| formula | symmetry | theory | second-order elastic constant C44 [GPa] | Voigt-Reuss-Hill Poisson ratio ν_VRH | longitudinal sound velocity vl (polycrystalline) [km s⁻¹] | shear sound speed (polycrystalline) [km s⁻¹] | θD^el [K] |
|---|---|---|---|---|---|---|---|
| yttrium nickel nitride (Y₂NiN₂) | I4/mmm | MACE-MPA-0 (machine-learned potential) | 57.39 | 0.267 | 6.458 | 3.642 | 496.0 |
| YbAsO₄ | I4₁/amd | DFT-r2SCAN | 77.49 | 0.305 | 6.059 | 3.211 | 460.1 |